DFT results

Task: estimate the GGA-PBEsol result for high-Σ asymmetric grain boundary in fcc Cu (Σ75, 52.2°, planes (3 $\bar{4}$ 0)/(2 $\bar{1}$1 10)) with interstitial S (site ranked 2 of 62 from the most stable by a learned potential, 1.04 solute atoms per nm²) (remark: not checked against measurements).
Answer: segregation energy from its most stable site in bulk Cu (negative if bound) -1.02 eV